[RPBE] diffusion of the pair of substitutional Mg and a vacancy on Ru sites along the Σ3 (111)[1-10] symmetric tilt grain boundary in CsCl-type RuAl (remark: not checked against measurements): migration energy along [1-10] = 2.77 eV, migration energy along [11-2] = 2.77 eV, minimum migration barrier over directions, relative to the bulk value = 0.58 eV, migration barrier in the easiest direction minus the bulk's, plus the segregation energy = -0.58 eV
[DFT-PBEsol] diffusion of the pair of substitutional Cl and a vacancy on Si sites in bulk fluorite NiSi2 (remark: not checked against measurements): migration energy barrier = 1.60 eV
[DFT-r2SCAN] MoN (Pnma, no. 62), Zn diffusion by exchange with a vacancy, substituting for Mo, with an Mo vacancy partner, cell setting b < c < a (remark: not checked against measurements; the perfect host can distort, which makes this less sure; a structure wasn't relaxed in its final electronic state; activation energies built on it missed their lab check): migration energy along [010] = 2.95 eV, upper estimate of the hopping barrier for two-dimensional migration within the (100) plane = 3.03 eV, upper bound on the migration barrier for three-dimensional diffusion = 3.53 eV, E_saddle,max (solute hops) − E_min (solute–vacancy pair) = 0.19 eV
[RPBE] diffusion of the pair of substitutional Ti and a vacancy on Si sites along the (211) twin boundary in C11b WSi2 (remark: not checked against measurements): migration energy along [1-20] = 2.76 eV, migration energy along [21-5] = 3.15 eV, minimum migration barrier over directions, relative to the bulk value = 1.58 eV
[PBEsol on r2SCAN geometries] ZrSi₂ (Cmcm, no. 63), Cdᵢ migration, unit cell chosen so that c < a < b (remark: not checked against measurements): migration energy along [001] = 1.09 eV, Em in the (010) plane = 1.11 eV, upper bound on the migration barrier for three-dimensional diffusion = 3.38 eV, solution energy at the highest saddle point, relative to bulk Cd = 4.82 eV
[RPBE on r2SCAN geometries] Ni₂Si (Pnma, no. 62), Al diffusion by exchange with a vacancy, Ni sublattice, paired with V_Ni, lattice parameters b < a < c (remark: not checked against measurements; activation energies built on it missed their lab check): migration energy along [100] = 1.23 eV, upper bound on the migration barrier for three-dimensional diffusion = 1.40 eV, E_saddle,max (solute hops) − E_min (solute–vacancy pair) = 0.98 eV
[RPBE on r2SCAN geometries] MoP (P-6m2), Sn migration by the vacancy mechanism, on Mo's site, paired with a vacancy of Mo (remark: not checked against measurements; a structure wasn't relaxed in its final electronic state; an upper bound; activation energies built on it missed their lab check): Em in the (001) plane = 3.61 eV, upper bound on the migration barrier for three-dimensional diffusion = 4.21 eV, E_saddle,max (solute hops) − E_min (solute–vacancy pair) = 0.64 eV
[RPBE on r2SCAN geometries] ScAl (Pm-3m), Bi migration by the vacancy mechanism, on Al's site, paired with a vacancy of Al (remark: not checked against measurements; the whole cell distorts, so it may depend on the cell's size; an upper bound; activation energies built on it missed their lab check): migration energy for three-dimensional diffusion = 2.34 eV, E_saddle,max (solute hops) − E_min (solute–vacancy pair) = 1.63 eV
[DFT-r2SCAN] diffusion of the pair of substitutional Si and a vacancy on Ni sites along the coincidence interface of NiAl(110) with Si-terminated 3C-SiC(111), domain-matched at 10:14 surface unit cells, 10.9° twist, SiC carrying strains of 1.4% and -0.6% (remark: this method missed its lab check; an idealized interface; a path might leave an antisite behind): migration energy along [001] = 3.33 eV, migration energy along [1-10] = 3.18 eV
[RPBE on r2SCAN geometries] ZrC (Fm-3m, no. 225), Mn diffusion by exchange with a vacancy, C-site substitutional–vacancy pair, vacancy also on the C site (remark: not checked against measurements; a lower path may be missing; activation energies built on it missed their lab check): migration energy for three-dimensional diffusion = 1.99 eV, E_saddle,max (solute hops) − E_min (solute–vacancy pair) = 1.99 eV
[RPBE] diffusion of the pair of substitutional Cl and a vacancy on Si sites along the (101) twin boundary in MnP-type NiSi (remark: not checked against measurements): migration energy along [010] = 1.83 eV, migration energy along [-101] = 1.70 eV, minimum migration barrier over directions, relative to the bulk value = 0.42 eV, migration barrier in the easiest direction minus the bulk's, plus the segregation energy = -0.36 eV
[DFT-PBEsol] diffusion of the pair of substitutional S and a vacancy on Si sites along the (103)[010] symmetric tilt grain boundary in C11b MoSi2 (remark: not checked against measurements): migration energy along [010] = 1.92 eV, migration energy along [-301] = 2.39 eV, minimum migration barrier over directions, relative to the bulk value = 0.80 eV, migration barrier in the easiest direction minus the bulk's, plus the segregation energy = -0.52 eV
[DFT-r2SCAN] quartz-type GeO₂, V_O-mediated C_O diffusion, path: the lowest for long-range travel along one line, charge -2 (remark: not checked against measurements): Em = 2.76 eV
[RPBE] diffusion of the Ti vacancy along the Σ3 (111)[1-10] symmetric tilt grain boundary in rock-salt TiN (remark: not checked against measurements): migration energy along [1-10] = 3.02 eV, migration energy along [11-2] = 3.02 eV, minimum migration barrier over directions, relative to the bulk value = -0.51 eV, migration barrier in the easiest direction minus the bulk's, plus the segregation energy = -0.43 eV
[PBEsol on r2SCAN geometries] TaB2 (P6/mmm), Ca migration by the vacancy mechanism, on Ta's site, paired with a vacancy of Ta (remark: not checked against measurements; activation energies built on it missed their lab check): Em in the (001) plane = 6.72 eV, upper bound on the migration barrier for three-dimensional diffusion = 9.51 eV, E_saddle,max (solute hops) − E_min (solute–vacancy pair) = 5.10 eV
[DFT-PBEsol] diffusion of the interstitial N along the coincidence interface of Al-terminated θ-CuAl2(001) with N-terminated WC-type TaN(0001), matched at 3:15 surface cells, rotated by 15°, TaN strained by 0.1% and -3.7% (remark: the same calculation in r2SCAN missed its lab check; an idealized interface; some host atoms leave their sites in the lowest form): migration energy along [010] = 1.64 eV, migration energy along [-100] = 1.64 eV, minimum migration barrier over directions, relative to the bulk value = 0.09 eV, migration barrier in the easiest direction minus the bulk's, plus the segregation energy = -0.15 eV
[RPBE on r2SCAN geometries] Ta (Im-3m), Rh migration by the vacancy mechanism, on Ta's site, paired with a vacancy of Ta (remark: not checked against measurements): migration energy for three-dimensional diffusion = 1.60 eV, E_saddle,max (solute hops) − E_min (solute–vacancy pair) = 1.60 eV, binding energy of the solute–vacancy pair (positive values mean binding) = 0.29 eV
[DFT-r2SCAN] diffusion of the pair of substitutional Mn and a vacancy on Al sites in bulk L12 Al3Sc (remark: not checked against measurements): migration energy barrier = 1.18 eV
[PBEsol on r2SCAN geometries] Ta₂AlC (P6₃/mmc, no. 194), Ir diffusion by exchange with a vacancy, Al-site substitutional–vacancy pair, vacancy also on the Al site (remark: not checked against measurements; activation energies built on it missed their lab check): Em in the (001) plane = 0.85 eV, E_saddle,max (solute hops) − E_min (solute–vacancy pair) = 0.85 eV
[DFT-r2SCAN] HfC (Fm-3m, no. 225), Re diffusion by exchange with a vacancy, Hf-site substitutional–vacancy pair, vacancy also on the Hf site (remark: not checked against measurements; a lower path may be missing; activation energies built on it missed their lab check): migration energy for three-dimensional diffusion = 5.50 eV, E_saddle,max (solute hops) − E_min (solute–vacancy pair) = 5.50 eV
[DFT-r2SCAN] TaSi₂ (P6₂22, no. 180), Sbᵢ migration (remark: not checked against measurements): migration energy along [001] = 2.53 eV, migration energy for three-dimensional diffusion = 2.97 eV, solution energy at the highest saddle point, relative to bulk Sb = 8.40 eV
[DFT-r2SCAN] cubic Sc2O3 (Ia-3), Ga migration by the interstitial mechanism, path: the lowest for long-range travel, charge +3 (remark: not checked against measurements): Em = 1.45 eV, migration volume (positive if pressure raises the barrier) = 6.5 Å³, rate of change of the diffusion barrier with equibiaxial tensile strain in the (001) plane, lowest value over orientations = -138 meV/%, biaxial strain sensitivity of the activation energy for migration, (001) plane, tension positive, signed maximum over orientations = -44 meV/%, min. dE_m/dε over orientations (uniaxial stress ∥ [110], tensile ε > 0) = -104 meV/%, largest (most positive) strain coefficient of the migration energy among orientations, under uniaxial tension along [110] = 45 meV/%
[DFT-r2SCAN] Ta₂C (P-3m1, no. 164), Naᵢ migration (remark: not checked against measurements): Em in the (001) plane = 1.86 eV, upper bound on the migration barrier for three-dimensional diffusion = 4.54 eV, solution energy at the highest saddle point, relative to bulk Na = 10.38 eV
[DFT-PBEsol] diffusion of the pair of substitutional Zn and a vacancy on Si sites along the coincidence interface of tetragonal MoSi2(110) with Ti-terminated TiN(111), domain-matched at 4:9 surface unit cells, 0.1° twist, TiN carrying strains of 0.9% and 0.6% (remark: the same calculation in r2SCAN missed its lab check; an idealized interface): migration energy along [-111] = 1.97 eV, in-plane migration barrier perpendicular to [-111] = 1.97 eV, minimum migration barrier over directions, relative to the bulk value = 1.38 eV